Computed values

Bi2RuFeO6 (bismuth ruthenium iron oxide) (C2/m, No. 12) (at p = 1.5 GPa) was studied in AM05, where its density of states within about 0.2 eV of the Fermi level equals 0.610 states/eV per atom, its spin polarisation near the Fermi level equals -31.39 % and its largest spin moment on one atom equals 3.092 μB.

Experiment gives Mg0.5Zn0.5O (alloy) a band gap of 4.5 eV (film, metastable solid solution). MgZnO2 (P-4m2) (-2.4% biaxial strain in the (110) plane) was studied in r2SCAN meta-GGA, where its computed band gap equals 2.49 eV.

Within GLLB-SC, In2SeS (Pmn21) is found to have an electron effective mass of 0.35 m_e.

Within PW91, AlB3N4 (Pmm2, No. 25) is found to have a computed smallest direct gap of 3.069 eV.

Sn2TiS3Se3 (P3m1, No. 156) (+2.4% (0001) biaxial strain) was studied in PBE+D3(BJ) (remark: doubtful: the gap is so narrow that the bands may be inverted), where its electron effective mass equals 0.84 m_e.

In experiments on HfSiO4 (amorphous), the band gap is 6.0 eV. HfSiO4 (P21) was studied in PBE0, where its computed band gap equals 7.06 eV.

Zr3Si3N8 (R3, No. 146) (-1.2% (0001) biaxial strain) was studied in PET-OMAD-S (machine-learned potential), where its energy relative to the unstrained cell equals 2.258 meV/atom and its mean in-plane stress, positive in tension equals -3.458 GPa.

RuCoNi2Ge4 (Pm) (+1.5% biaxial strain in the (001) plane) was studied in DFT (PBEsol), where its lattice constant a equals 8.340 Å, its lattice constant b equals 3.223 Å, its lattice constant c equals 8.179 Å, its density equals 8.635 g/cm³, its mean distance to the nearest neighbour equals 2.359 Å and its shortest distance from Ge to its first shell of neighbours equals 2.285 Å.